DFT results

tetragonal Ga2SbP [P-4m2] by DFT-PBEsol -> v_t (polycrystal) 2.760 km s⁻¹, Debye temperature from elastic constants 316.1 K
Ti2AlN MAX phase by PW91 -> average volume per atom 13.3 Å^3/atom
tetragonal Sr2SO [P4/mmm] by DFT (LDA) -> average volume per atom 21.8 Å^3/atom
cubic Si3C5 [P-43m] by GFN1-xTB (tight binding) -> calculated band gap E_g 1.98 eV
tetragonal Hf2ZrTiN4 [I4/mmm] by PET-OMat-S (machine-learned potential) -> compression modulus 252 GPa
rhombohedral CdSnSSe [R3m] by DFT-PBEsol -> average volume per atom 23.1 Å^3/atom
orthorhombic InI [Cmcm] by DFT-PBEsol (remark: without LO-TO splitting) -> maximum zone-center phonon frequency (no LO-TO splitting) 88 cm^-1
rhombohedral LiPO3 [R-3c] by HSE06@PBE -> calculated lowest direct band-gap energy E_dir 6.251 eV